- monoclinic Pd6Ag3Sn (space group C2/m), temperature: 300: DFT (r2SCAN) four-phonon scattering fraction for heat-carrying modes at room temperature from the Boltzmann transport equation with r2SCAN 10.8 %, r2SCAN BTE mean free path Λ50 at 50% thermal conductivity accumulation at room temperature 5.5 nm
- triclinic V2SiO5 (space group P-1), temperature: 300, grain: 20: DFT (r2SCAN) four-phonon scattering fraction for heat-carrying modes at room temperature from the Boltzmann transport equation with r2SCAN 2.5 %, r2SCAN BTE mean free path Λ50 at 50% thermal conductivity accumulation at room temperature 76.1 nm